Simulation summary

HSE06 run on cubic indium arsenide [F-43m, cubic], Br-on-As substitution, charge state +2 finished: onsite force constant Φ_ii of the bromine atom along any direction = 2.0 eV/Å²